Within PET-OMAD-S (machine-learned potential), Ca6PSbCl6 (space group P4/mmm) is found to have a lowest Γ-point phonon frequency excluding acoustic modes (imaginary reported as negative) of 53.07 1/cm. Within HSE06, Y2CdP2Br2 (space group R3m) (+0.75% biaxial strain in the (0001) plane) is found to have a calculated lowest direct band-gap energy E_dir of 1.271 eV.